According to DFT-PBEsol, HfMo<sub>2</sub>CrN<sub>4</sub> (Pm) has a density of electronic states g(E) within roughly 0.4 eV on either side of the Fermi level of 0.409 states/eV per atom, a DOS spin polarization near E<sub>F</sub> of -2.27 % and a max. atomic spin moment m<sub>s</sub> of 1.774 Bohr magnetons.
At the DFT-HSE06 level, C substituting for As (site 2 of 2) in In7P2As2Sb3 (Cm) (1 in 6) shows a computed gap between the highest occupied and lowest unoccupied levels of 0.000 eV.
At the PBEsol+D3(BJ) level, AgInBi(110) surface (F-43m) (9.6 Å film) (remark: doubtful) shows a density of electronic states g(E) within roughly 0.2 eV on either side of the Fermi level of 0.598 states/eV per atom.
According to SevenNet-l3i5 (machine-learned potential), CrCuAl(001) surface (P4/nmm) (8.4 Å film) has an E<sub>surf</sub> of 1.51 J m⁻².